Calculated properties

According to one-shot HSE06 on r²SCAN+rVV10 orbitals and geometries, a freestanding HfO2 membrane with (011) faces and 8 cation layers, derived from the polar oIII polymorph (Pca2_1) (polar c axis, OH⁻ groups added to the positive face and H⁺ ions to the negative face, 2 of each per 37 Å² surface cell) (remark: not checked against measurements; the bare film is only metastable; it may have no barrier to the lower form; sensitive to the arrangement of H; only metastable) has an ionisation energy change ΔIE from the bare film (bulk band-edge reference, two-face average) of -0.57 eV.